First-principles data

Within LDA, Ba2PCl (space group R-3m) is found to have a minimum optical phonon frequency ω_min at the Γ point (imaginary modes negative) of 78.00 cm^-1. Within r2SCAN+D3(BJ)-ATM, Ba2ZnO2Br2 (space group C2/m) (using the Sr2ZnO2Br2 cell parameters) is found to have a static dielectric constant ε0 of 8.7. Within r²SCAN, Ba2LaTaO6 (space group R-3) ([1-100] axis strained uniaxially by +0.8%) (remark: doubtful: the cells may differ in a second way, such as a distortion that only some of them made, so their differences needn't come from the stated change) is found to have a minimum optical phonon frequency ω_min at the Γ point (imaginary modes negative) of 63.77 cm^-1. Within optB88-vdW, Lu3TeS2 (space group P-3m1) (using the La3TeS2 cell parameters) is found to have a DOS near EF (about ±0.2 eV) of 0.664 states/eV per atom.